DFT results

PBEsol run on Sn₄GeSi₇ (Cm), +1% uniaxial strain parallel to [010] finished: cell volume per atom = 24.8 Å³ per atom
WC run on AlBaBO₃F₂ (P6̄2c) (remark: doubtful) finished: hole effective mass (harmonic mean over directions) = 4.243 m0
MS2 run on Cu₃Ir₃V₂ (P4̄m2) (remark: doubtful: it includes the strain energy of another functional's geometry) finished: ΔH_f = -0.17 eV atom⁻¹
rSCAN run on CuTlO (Cmcm) (remark: doubtful: it includes the strain energy of another functional's geometry) finished: ΔH_f = -0.50 eV atom⁻¹
PBE0@PBE run on indium orthophosphate (InPO₄) (Pnma), -1.2% uniaxial strain parallel to [010] finished: calculated band gap = 5.68 eV; vs measured: unstrained InPO4 (Cmcm): band gap = 3.8 eV
SevenNet-0 (machine-learned potential) run on ScGaCu₂O₄ (P3̄m1) finished: Hill-averaged shear modulus G_H = 37.61 GPa, E_Hill = 103.3 GPa, elastic stiffness coefficient c11 = 178.6 GPa, elastic stiffness coefficient c12 = 82.14 GPa, elastic stiffness coefficient c13 = 97.83 GPa, elastic stiffness coefficient c33 = 393.4 GPa
PBE+D3(BJ) run on SiSSe (P3m1) finished: bulk modulus B_0 = 45 GPa
PBE+D3 run on ZnLiCsF₄ (P4/mmm), under an applied pressure of 8 GPa finished: hole effective mass (harmonic mean over directions) = 1.341 m0